We ran r²SCAN+rVV10 on the band of the symmetric B-Cl stretch of Cl bonded to B (mixed with the skeletal bend at B bonded to two Cl and O; motion of the slab's own bonds; one mode per cell) at the reacting site after the step O-H* + BCl3 → O-BCl2* + HCl on (101)-oriented alpha-cristobalite SiO2 with 4.9 Q3 Si-OH surface sites per nm² (cell area 1.6 nm²) (remark: the product may have lower forms) and found that its bond length averaged over the stretching bonds is 1.758 Å and its Cartesian IFC between the bonded atoms in the bond direction is 15.5 eV/Å².